With ωB97M-V/SMD//B3LYP-D4, we obtain for the cleavage of the Si-N bond in Si(NH₂)F₂-NH₂ (a Si3N4 model cluster) by aqueous F⁻ (3 additional explicit water molecules, 1 M etchant, associative mechanism) (remark: this method missed its lab check) a G_rel of the reactant complex (RC) at 25 °C, with the infinitely separated reactants set to zero of 42.4 kJ mol⁻¹, a ΔG‡(TS1) vs. separated reactants (Si–O formation, 25 °C) of 43.7 kJ mol⁻¹, a relative Gibbs energy of intermediate 1 (adduct, 25 °C, separated reactants = 0) of 37.2 kJ mol⁻¹, a G(TS2, 2 H transfers) − G(separated reactants) at 25 °C of 53.1 kJ mol⁻¹, a relative Gibbs energy of the adduct INT2 (25 °C, separated reactants as zero) of 29.5 kJ mol⁻¹ and a Gibbs energy of the third reaction intermediate (adduct) minus the summed Gibbs energies of the individual reactants at 25 °C of -10.1 kJ mol⁻¹.

Calculations on Ni₂LaGe₂ in I4/mmm, no. 139 (structure optimized with r2SCAN) with r²SCAN + SOC yield a ballistic-limit conductance per cross-sectional area, current crossing the (001) plane of 0.659 ×10¹⁵ S/m², a ballistic-limit conductance per cross-sectional area, current crossing the (100) plane of 0.605 ×10¹⁵ S/m², a ballistic-limit conductance per cross-sectional area, current crossing the (110) plane of 0.592 ×10¹⁵ S/m², a ballistic-limit conductance per cross-sectional area, current crossing the (101) plane of 0.658 ×10¹⁵ S/m² and a ballistic-limit conductance per cross-sectional area, current crossing the (111) plane of 0.629 ×10¹⁵ S/m².

With HSE06 on r²SCAN geometries, we obtain for a Zn atom (neighbours O at 1.89, 1.92 and 1.95 Å; nearest metal Zn at 2.77 Å; 1.81 Å from the defect) at an O vacancy (charge +1; the missing O was bonded to 1 In, 1 Ga and 2 Zn; nearest metals Zn at 1.8 Å, Zn at 1.8 Å, In at 2.6 Å, Ga at 2.9 Å and Zn at 3.5 Å) in amorphous In-Ga-Zn oxide (In:Ga:Zn = 5:1:6) (remark: not checked against measurements; a learned potential made the glass; it may ionize in a larger cell; the isotropic part lacks core polarization; this form is never the stable one in HSE06) a zinc-67 isotropic hyperfine constant of 179 MHz, a smallest-magnitude ⁶⁷Zn A-tensor principal component of 169 MHz, a principal ⁶⁷Zn hyperfine coupling constant of intermediate magnitude of 170 MHz and a principal ⁶⁷Zn HFCC (largest in magnitude) of 197 MHz.

Calculations on a surface W atom (bonded to H and 10 W, and to Si of the adsorbate; level with the adsorbate-free surface's top heavy atom) beside reacted SiH2I2 (split into SiH2 (on W) and 2 × I (on W)) on uncovered (110) face of tungsten (adsorption density 0.88 nm⁻²) with RPBE ΔSCF on r²SCAN+rVV10 geometries (remark: its lab check passed, but had no case like this; other products may be lower) yield a W 4f7/2 BE (vs. EF, one-point calibration to experiment) of 31.10 eV and a ΔBE(W 4f7/2) vs. the substrate peak of -0.29 eV.

Calculations on the reaction MoCl5 → MoCl4* + Cl* at a full inhibitor layer of hexanethiol (bound by HexSH + OH* → C6H13S* + H2O; 4.5 per nm²), less one molecule per cell, on a-Al₂O₃ (7.2 OH/nm²) (cell footprint 1.11 nm²) with optB88-vdW//r²SCAN+rVV10 (remark: not checked against measurements; one patch of a glass that a learned potential made; the slab has a lower form; the top may be a constrained point on the way into the layer) yield an apparent activation energy relative to the separated reactants of -0.14 eV, an activation barrier from the adsorbed state of 0.91 eV and a transition-state energy difference between the inhibited and uninhibited surfaces (inhibited − uninhibited, each at its best site) of 1.44 eV.

Calculations on an O atom (in CH2O; bonded to C, and to 2 Hf of the surface) of reacted HCHO (turned into CH3O2 (with OH from the slab, on Hf)) on a-HfO₂ (6.7 OH/nm²) (adsorption density 0.84 nm⁻²) with HSE06 ΔSCF on r²SCAN+rVV10 geometries (remark: its lab check passed, but had no case like this; one small patch, and a learned potential made the glass; other products may be lower) yield a BE(O 1s) relative to E_vac of the surface prior to adsorption (single-line experimental calibration) of 535.74 eV and a ΔBE(O 1s) vs. the substrate peak of 1.39 eV.

Calculations on the AlH(CH₃)₂I* + TaI₄* → Ta(CH₃)I₄* + AlH(CH₃)I* step on the (110) surface of Al₃Ta with Al termination with r²SCAN+rVV10//rev-vdW-DF2 (remark: this method puts whole depositions too far uphill) yield a ΔE_rxn (species adsorbed separately) of 0.35 eV.

Calculations on Mg on free-standing graphene with an O_4 divacancy (O substituting rim carbons) with RPBE on r²SCAN+rVV10 geometries (remark: not checked against measurements; the top is a crossing of two electronic states; may not be converged; leaving the opening costs more) yield a through-plane migration barrier across the sheet from the landing site of 0.30 eV.